Simulation summary

| Compound | Space group | Case | Theory | Result |
|---|---|---|---|---|
| BaGe5 | Imma | (110) surface, 4.2 Å film | SevenNet-0 (machine-learned potential) | surface energy 0.2 J/m2 |
| InAgTe2(100) surface | P-421m | 7.3 Å film | PET-OMat-S (machine-learned potential) | surface energy 0.0 J/m2 |
| LaAsTe | Pnma | - | DFT-PBE | computed gap between filled and empty levels 0.077 eV |
| HfSeTe | P3m1 | - | DFT (LDA) | volume 25 Å³/atom |